{"compound": "GaN (wurtzite), Li content 2.08% and Hf content 4.17% of cation sites", "system": "relaxed lattice parameters and positions (zero stress), one Ga₄₅Hf₂LiN₄₈ SQS, no configurational averaging", "method": "r2SCAN", "remark": "not checked against measurements", "lattice constant a [Å]": 3.202, "lattice constant c [Å]": 5.194}
{"compound": "Ba₂NaO", "space_group": "No. 67", "system": "cell edges ordered a < c < b", "method": "r2SCAN", "remark": "without dispersion, so weakly bound layers or chains may lie too far apart", "lattice constant a [Å]": 6.590, "lattice constant b [Å]": 15.445, "lattice constant c [Å]": 7.146}
{"compound": "HfO₂ in the polar orthorhombic Pca2_1 structure with La replacing 12.5% and Ce replacing 6.25% of the cations, charge-balanced by vacancies on 3.12% of the O sites", "system": "relaxed lattice parameters and positions (zero stress), one Hf₂₆La₄Ce₂O₆₂ SQS, no configurational averaging", "method": "PBEsol", "remark": "not checked against measurements; the polar phase is strongly distorted", "lattice constant a [Å]": 5.257, "lattice constant b [Å]": 5.146, "lattice constant c [Å]": 5.149}
{"compound": "Hf-doped rutile TiO₂ (1 Hf replacing Ti in 8 formula units)", "system": "(001) thin film, 0% in-plane biaxial strain, C2/m structure, parent rutile axes a ≤ b", "method": "r²SCAN+rVV10", "remark": "not checked against measurements", "lattice constant a [Å]": 4.621, "lattice constant b [Å]": 4.621, "lattice constant c [Å]": 2.987, "volume per formula unit [Å³]": 31.88, "largest deviation of a cell angle from 90° [degrees]": 0.5}